reaction CpH* → (Cp)* + H* on Si-terminated PtSi(011) (axes b < a < c) by rev-vdW-DF2 (remark: this method missed its lab check; a much lower path may exist) → activation energy from the adsorbed reactant 1.45 eV, transition-state energy relative to the gas-phase reactant -0.73 eV
interstitial H in amorphous InGaZnO4 (cooled at 3 K/ps), charge +1, as a hydroxyl whose O is bonded to Ga at 1.84 Å, Zn at 2.02 Å, with the next O 1.95 Å from H by r2SCAN (remark: a learned potential made the glass; this method's wavenumbers just missed their lab check) → harmonic vibrational frequency of the O-H stretch 3376 1/cm, O–H bond length 0.984 Å, QB(H) 0.63 e